compound, case, functional, remark, (φn^top − φn^bottom)/e at zero displacement field [V]
short-circuited W(110)/Pca2_1-Hf₀.₅Zr₀.₅O₂(001)/W(110) heterostructure, "8 cation planes thick, ordered alloy, bcc W strained to fit the film, abrupt single-domain model, polarization counted from cubic fluorite, with 1/2 O removed and 1/2 N added for each outermost cation at its top interface", TASK on r²SCAN+rVV10 geometries, "not checked against measurements; such voltages were far off in lab checks, mostly with the wrong sign", -0.29